First-principles data

1. substitutionally Ga-doped w-CdS (P6₃mc), Ga_Cd at 2.78% site fraction of the Cd sublattice, 5.5×10²⁰ cm⁻³, periodic array of neutral dopants, at the undoped r2SCAN+rVV10 lattice, no spin-orbit coupling: DFT-r2SCAN (remark: not checked against measurements) free electrons per dopant 1
2. monoclinic ZrO$_2$, Pt$_\text{Zr}$, net spin 1 μB at charge -1 and 0 μB at charge -2, in a metastable form at charge -2: DFT-HSE06 (remark: one charge is never the lowest (negative U)) ΔQ (-1/-2) 2.84 amu^½ Å, maximum displacement of any atom between the q = -1 and q = -2 geometries 0.40 Å
3. tetragonal rutile SnO$_2$, vanadium substituting for Sn, net spin 1 μB at charge +2 and 0 μB at charge +1: DD-r2SCAN (remark: from an extrapolated curve; such barriers missed their lab check, and real ones can be far lower) ΔE$_b$ for e⁻ capture (Marcus), initial charge state +2 0.56 eV, classical activation energy for hole capture at charge +1, from the CC diagram 0.06 eV, activation barrier for capture of a hole at charge +1, Marcus model 0.05 eV
4. amorphous phase of In-Ga-Zn-O with 2:1:3 cation stoichiometry, Zn atom (bonded to 4 O at 1.97 to 2.11 Å), defect-free, quenched sample 3: LAK on r2SCAN geometries (remark: such values missed their lab check; a learned potential made the glass) ⁶⁷Zn quadrupolar coupling constant C_Q 22.6 MHz
5. bare (0001)-oriented β-Si$_3$N$_4$ surface, band of the torsion of CH3 bonded to N (mixed with the skeletal bend at Si bonded to three C and N; one mode per cell) at the reacting site after the step SiMe3(NMe2) → SiMe3* + NMe2*, 1.5 nm² cell: DFT-PBEsol (remark: such values missed their lab check in r2SCAN+rVV10; the product may have lower forms; less sure, as it couples to atoms that were held) wave number (harmonic) 351 1/cm
6. reaction N2* → 2 N* on Al/Cu-terminated θ-CuAl2(101): harmonic transition-state theory on r2SCAN+rVV10//rev-vdW-DF2 (remark: the same calculation in rev-vdW-DF2 missed its lab check on barriers; the surface itself rearranges) common logarithm of the rate constant of the back reaction in s⁻¹ per site, at 300 °C and unit coverages -13.4
7. adsorbate-free Au(111), reaction WF6 → WF5* + F* (dissociative adsorption), 1.16 nm² cell: r2SCAN+rVV10 (remark: this method missed its lab check on barriers) activation energy from the adsorbed state 2.00 eV, ΔE$_{TS}$ with reactants at infinite separation as reference 1.59 eV, E$_a$,overall (largest energy increase from any state to a later one) 2.00 eV
8. gaseous NbCl4(thf), name: tetrachloro(tetrahydrofuran)niobium: ωB97M-V//ωB97X-D3(BJ) (remark: not checked against measurements) adiabatic electron affinity E$_{ea}$ 2.24 eV
9. O-site N in amorphous In-Zn mixed oxide ([In]:[Zn] = 5:1), at an O site originally bonded to In at 2.04 Å, In at 2.07 Å, In at 2.11 Å: HSE06 (relaxed in HSE06) (remark: a learned potential made the glass; not checked against measurements, and a related check on crystals missed; the RPA puts such levels lower in energy; one site in one model; includes a lasting rearrangement of the glass) (+1/-1) transition level below the conduction band -0.06 eV
10. CHF$_2$_ads on rhodium (100): optB88-vdW//rev-vdW-DF2 (remark: the same calculation in rev-vdW-DF2 missed its lab check) formation energy (gas-phase references: HF, CH$_4$, H$_2$) 1.59 eV
11. silyl-transfer reaction Ta(CH$_3$O)$_5$ + Si$_2$H$_6$ → Ta(CH$_3$O)$_4$(SiH$_3$) + SiH$_3$OCH$_3$ in the gas phase: PW6B95-D3(BJ)//ωB97X-D3(BJ) (remark: not checked against measurements) ΔH of reaction at 298 K 35.6 kJ/mol
12. reaction Co(iPr-dad)2* → Co(CH3CH(CH3)NCHCNCH(CH3)CH3)(iPr-dad)* + H* on Co/Si-terminated CoSi(100) precovered with 5.1 Cl per nm², 1.56 nm² cell, iPr-dad: 1,4-diisopropyl-1,4-diazabutadiene: harmonic transition-state theory on RPBE//rev-vdW-DF2 (remark: the barrier may be far too high, as the path may not begin at the reactant's lowest pose; may be too fast, as any rise to the separated fragments isn't counted; the reactant is unbound in this method, so this means little) log₁₀ of the forward rate constant k$_f$ (s⁻¹) at 200 °C -3.1, log₁₀ of the forward rate constant k$_f$ (s⁻¹) at 300 °C -0.4, log₁₀ of the forward rate constant k$_f$ (s⁻¹) at 400 °C 1.6
13. C replacing O, plus added H, near the interface of an amorphous Al$_2$O$_3$ layer on amorphous In$_3$GaZn$_2$O$_8$, 0.3 Å into the amorphous Al2O3 from interface 1: DFT-HSE06 (remark: one site in one model; this method missed its lab check) isotropic C$\bar{1}$3 hyperfine parameter of the atom with the largest spin population, charge +4 49.6 MHz
14. a bilayer of GaSe-type Ga2SeTe (Te-Ga-Ga-Se from the bottom) on GaSe-type Ga2SeTe (Se-Ga-Ga-Te from the bottom) in AbbA BccB stacking, sites lettered from the bottom, anions in capitals: rev-vdW-DF2 (remark: not checked against measurements) valence band edge referenced to the upper vacuum level -5.608 eV, CBM energy referenced to the top-surface vacuum level -4.649 eV
15. α-cristobalite SiO2(101) with 4.9 single silanols per nm², band of the skeletal bend at N bonded to two C and Hf (mixed with the skeletal bend at Hf bonded to N and four O; one mode per cell) at the reacting site before the step O-Hf(NEtMe)(OH)2* + H2O → O-Hf(OH)3* + HNEtMe (earlier: Hf(NEtMe)4 binds at O-H and loses NEtMe as HNEtMe, then H2O replaces the grafted group's NEtMe with OH, releasing HNEtMe (twice)), 1.6 nm² cell: r2SCAN+rVV10 (remark: such values missed their lab check in r2SCAN+rVV10) wave number (harmonic) 436 1/cm, ω$_{harm}$ (D in place of H) 388 1/cm
16. amorphous In-Zn mixed oxide with a molar In-to-Zn ratio of 2:1, O atom (bonded to 4 Zn; 3.66 Å from the defect) at interstitial H (charge +1; as a hydroxyl; nearest metals In at 2.6 Å, In at 2.7 Å, In at 3.0 Å, In at 3.1 Å and In at 3.1 Å): HSE06 on r2SCAN geometries (remark: such values missed their lab check; a learned potential made the glass; includes a lasting rearrangement of the glass) ¹⁷O quadrupole coupling C_Q (eQV_zz/h) 1.89 MHz